Simulation summary

Crystal & Symmetry & System & Method & Result \\
\hline
fluorite-type In$_2$Au & - & +1% (110) biaxial strain & r2SCAN-L & density of states within about 0.2 eV of the Fermi energy 0.356 states/eV per atom; Fermi-surface average of v$_F$ 11.54 10⁵ m/s; strain-induced change in total energy -1.036 meV/atom; mean in-plane stress σ$_∥$ (positive = tensile) 0.726 GPa \\
Al$_5$P$_3$BiSb & R3m, no. 160 & under +1.8% shear between [1$\bar{1}$00] and [0001] & AM05 & density of states within about 0.2 eV of the Fermi energy 0.074 states/eV per atom \\
Cd$_4$MgAgLa & P4/mmm, no. 123 & - & HSE & density of states within about 0.2 eV of the Fermi energy 0.632 states/eV per atom \\
Y3InO & Pm-3m & - & DFT-LDA & density of states within about 0.2 eV of the Fermi energy 0.510 states/eV per atom \\
Ni$_3$La$_2$Ge & P$\bar{6}$m2, no. 187 & +1% equibiaxial strain in (0001), other strain components zero & HISS+SOC & density of states within about 0.2 eV of the Fermi energy 0.399 states/eV per atom; strain-induced change in total energy 3.109 meV/atom; mean in-plane stress σ$_∥$ (positive = tensile) 2.326 GPa \\
Al$_4$Pt$_2$Ru & R$\bar{3}$m, no. 166 & -2% axial strain in the [0001] direction & GGA-PBEsol & density of states within about 0.2 eV of the Fermi energy 0.279 states/eV per atom; strain-induced change in total energy 4.706 meV/atom; applied uniaxial stress (σ > 0 for tension) -5.108 GPa \\
RhLiTe$_2$ & P$\bar{3}$m1, no. 164 & - & optB86b-vdW & density of states within about 0.2 eV of the Fermi energy 0.317 states/eV per atom; Fermi-surface average of v$_F$ 3.813 10⁵ m/s \\
MoZr$_2$ & C2/m, no. 12 & using the Ti$_2$Mo cell parameters & GGA-PBEsol & density of states within about 0.2 eV of the Fermi energy 1.150 states/eV per atom; Fermi-surface average of v$_F$ 4.584 10⁵ m/s; intraband plasma frequency ω$_p$ (isotropic average) 7.580 eV; (ρλ)_avg over directions 5.072 10⁻¹⁶ Ω m² \\